DFT results

When hexagonal ScAuGa [P-6m2] is calculated with PET-OMAD-S (machine-learned potential), the volume per atom is 17.8 Å3/atom.